Simulation summary

[HSE06] alpha-quartz SiO₂ (P3₂21, no. 154), B(Si)-Sn(Si) pair, charge 0, spin 1/2, about C1 symmetry, nucleus: O with 2 Si at 1.60 to 1.61 Å, 4.34 Å from the atom with the most spin: principal component of A(¹⁷O) with the smallest absolute value = 2.07 MHz, intermediate-magnitude principal value of the ¹⁷O hyperfine tensor = 2.21 MHz, largest-magnitude principal value of the ¹⁷O hyperfine tensor = -7.18 MHz, core-polarization contribution to the ¹⁷O isotropic hyperfine coupling constant = 2.43 MHz
[HSE06] monoclinic HfO2 (P21/c), N on O's site next to N on O's site, charge +3, spin 1/2, on the O site with 3 Hf at a mean 2.08 Å and the O site with 3 Hf at a mean 2.08 Å, about C1 symmetry, nucleus: O with 4 Hf at 2.03 to 2.32 Å, 3.59 Å from the atom with the most spin: principal component of A(¹⁷O) with the smallest absolute value = -1.48 MHz, intermediate-magnitude principal value of the ¹⁷O hyperfine tensor = -1.74 MHz, largest-magnitude principal value of the ¹⁷O hyperfine tensor = -6.47 MHz, core-polarization contribution to the ¹⁷O isotropic hyperfine coupling constant = 1.23 MHz
[HSE06] α-Al₂O₃ (R3̄c, no. 167), In(Al), charge -1, spin 1/2, about C3 symmetry, nucleus: O with 4 Al at 1.85 to 1.99 Å, 3.15 Å from the atom with the most spin, mean of 3 alike (remark: this charge is never the stable one): principal component of A(¹⁷O) with the smallest absolute value = -7.82 MHz, intermediate-magnitude principal value of the ¹⁷O hyperfine tensor = -7.83 MHz, largest-magnitude principal value of the ¹⁷O hyperfine tensor = -9.39 MHz, core-polarization contribution to the ¹⁷O isotropic hyperfine coupling constant = 0.02 MHz